Simulation summary

crystal; space group; case; theory; result
C (carbon); Fd-3m; substitutional B impurity neighboring a substitutional Mg impurity (BC–MgC), charge +1, spin 1, about C3v symmetry, nucleus: C with 4 C at 1.53 to 1.55 Å, 2.34 Å from the atom with the most spin, mean of 3 alike; DD-PBE0 on HSE06 geometries; "A_iso(¹³C) 11.2 MHz; anisotropic ¹³C HFC A_aniso (A∥ = A_iso + 2A_aniso) 2.43 MHz; ∫(ρ↑ − ρ↓) dV over the atom's Voronoi cell 0.034 electrons"
4H-silicon carbide; -; As incorporated on the Si sublattice neighboring Mg incorporated on the Si sublattice (AsSi–MgSi), 4H polytype, charge 0, spin 1/2, on the quasi-cubic site of Si and the quasi-cubic site of Si, about C1 symmetry, nucleus: C with 3 Si at 1.85 to 1.87 Å and 1 Mg at 2.17 Å, with the most spin; HSE06 hybrid DFT; "A_iso(¹³C) 47.9 MHz; anisotropic ¹³C HFC A_aniso (A∥ = A_iso + 2A_aniso) 52.9 MHz; ∫(ρ↑ − ρ↓) dV over the atom's Voronoi cell 0.565 electrons; spin-up minus spin-down s occupation in the atom's PAW sphere 0.017 electrons; integrated p spin density inside the atomic PAW sphere 0.298 electrons"